Computed values

Zr3NbCu2 (P4/mmm), (110) surface, 9.3 Å film | GGA-PBEsol | DOS within ~0.2 eV of E<sub>F</sub> 1.297 states/eV per atom
Zn<sub>6</sub>Pt<sub>3</sub>Sr<sub>2</sub>, thin (10-10)-oriented layer, about 13 Å thick (on the ordered crystal's own axes) | r²SCAN | DOS within ~0.2 eV of E<sub>F</sub> 0.383 states/eV per atom